GaAl7N8 (Cm), Ni on Ga's site, an ordered alloy / HSE06 / distance from the Ni atom to its nearest neighbour, N (charge +1): 1.89 Å / displacement of the Ni atom from the lattice site (charge +1): 0.03 Å / distance from the Ni atom to its nearest neighbour, N (charge 0): 1.93 Å / displacement of the Ni atom from the lattice site (charge 0): 0.01 Å / distance from the Ni atom to its nearest neighbour, N (charge -1): 2.01 Å / displacement of the Ni atom from the lattice site (charge -1): 0.04 Å
wurtzite AlN (P63mc), Ni on Al's site / HSE06 / distance from the Ni atom to its nearest neighbour, N (charge +1): 1.89 Å / displacement of the Ni atom from the lattice site (charge +1): 0.02 Å / distance from the Ni atom to its nearest neighbour, N (charge 0): 1.93 Å / displacement of the Ni atom from the lattice site (charge 0): 0.00 Å / distance from the Ni atom to its nearest neighbour, N (charge -1): 2.01 Å / displacement of the Ni atom from the lattice site (charge -1): 0.04 Å
orthorhombic Ta3N5, Ni replacing Ta, 8f Wyckoff site, 6 N neighbours, mean distance 2.09 Å / DD-RSH-CAM / distance from the Ni atom to its nearest neighbour, N (charge -1): 2.03 Å / displacement of the Ni atom from the lattice site (charge -1): 0.09 Å / distance from the Ni atom to its nearest neighbour, N (charge -2): 2.03 Å / displacement of the Ni atom from the lattice site (charge -2): 0.07 Å / distance from the Ni atom to its nearest neighbour, N (charge -3): 2.04 Å / displacement of the Ni atom from the lattice site (charge -3): 0.01 Å